Q: What does r2SCAN give for the (013) surface plane of orthorhombic dimanganese boride (Fddd, orthorhombic)?
A: The workfunction is 4.6 eV.